With r2SCAN meta-GGA, we obtain for cubic Ac3Se4 (space group I-43d) a volume of 29.6 Å^3/atom.
Calculations on cubic Y7ThN8 (space group Fm-3m) with r2SCAN meta-GGA yield a density of 6.67 g/cm^3, a signed distance to the hull of all other phases (positive above) of 5 meV per atom, an atomisation energy per atom of 6.50 eV/atom and a N(E_F) of 0.12 per eV per atom.
With r2SCAN+U, we obtain for GaIrV2O8 (space group C2/m) an E_form of -1.98 eV/atom.
With r2SCAN+rVV10, we obtain for rhombohedral CaAl2Te4 (space group R-3m) a volume of 32.6 Å^3/atom.